{"formula": "O_i in a-InGaZnO4 (quench rate 3 K/ps)", "case": "at a site where it rests at charge 0 as a peroxide ion, with O bonded to Ga at 2.04 Å, Zn at 2.13 Å, In at 2.27 Å, and O bonded to In at 2.16 Å, In at 2.20 Å", "xc": "DFT-HSE06", "remark": "a learned potential made the glass; not checked against measurements, and a related check on crystals missed; a single hole may be bound too weakly; one site in one model; includes a lasting rearrangement of the glass", "effective correlation energy U [eV]": -1.17}